Computed values

When the transition state in the aqueous cleavage of the Ge-Ge bond of GeH(GeH3)(OH)-GeH3 (a cluster model of germanium) by HF2⁻ with NH4⁺ (3 further explicit waters, etchant at 1 mol/L, its parts already together, direct path with no adduct; at this point: Ge-F forms, Ge-Ge breaks and H transfer) is calculated with ωB97M-V/SMD//B3LYP-D4, the Wiberg bond order (WBO) of the germanium–germanium bond to the leaving group is 0.46, the net atomic charge of the germanium centre from intrinsic atomic orbitals is 0.88 e, the IAO partial charge of the leaving germanium atom is -0.19 e and the Wiberg bond index of the forming Ge–F bond is 0.39.